Calculated properties

formula, symmetry, system, lab value, theory, cohesive energy [eV per atom]
Mo5Ge3, P63/mcm, -, -, r²SCAN+rVV10, 5.29
BaSn2S5, Pccn, -, -, r2SCAN, 3.91
Ca3Cr2Si3O12, Ia-3d, -, -, r2SCAN, 6.16
cesium chromate (Cs2CrO4), #62, -, -, r²SCAN+rVV10, 4.60
LuPd3, Pm-3m, on the r2SCAN structure, -, RPA, 4.61
La5Si3, #140, -, -, r2SCAN, 4.89
ruthenium dioxide (RuO2), #205, -, RuO2 (P42/mnm): cohesive energy 5.02 eV per atom (heats of formation), r²SCAN+rVV10, 5.31
Fe4O5, Cmcm, -, -, r²SCAN+rVV10, 5.32
beryllium iodide (BeI2), #142, -, BeI2 (phase not stated): cohesive energy 179.9 kcal/mol, r²SCAN+rVV10, 2.91
MnSiO3, P21/c, -, -, r2SCAN, 5.88
scheelite-type lithium gadolinium fluoride, -, -, -, r²SCAN+rVV10, 5.61
wolframite-type magnesium tungstate, -, -, -, r2SCAN, 6.16
cyanospinel potassium tetracyanocadmate, -, -, -, r2SCAN, 4.88
rock-salt CaSe, Fm-3m, -, cohesive energy 185 kcal/mol, r2SCAN, 4.64
beta-strontium cyanamide, -, -, -, r²SCAN+rVV10, 5.82
barringerite (diiron phosphide), -, -, -, r2SCAN, 4.55
stannite copper cobalt tin sulfide, -, -, -, r²SCAN+rVV10, 4.09
cuprous chromite (CuCrO2), #166, -, -, r²SCAN+rVV10, 5.19
zinc-blende boron phosphide, -, -, cohesive energy 5.2 eV per atom (zincblende), r2SCAN, 5.26
CaMn2O4, #57, -, -, r2SCAN, 5.34
MoF5, C2/m, -, -, r2SCAN, 4.35
Bi2Ge3O9, #176, -, -, r2SCAN, 4.59
indium(I) iodide (InI), #63, -, cohesive energy 2.35 eV per atom, r2SCAN, 2.37
NbNi3, #59, -, -, r2SCAN, 5.38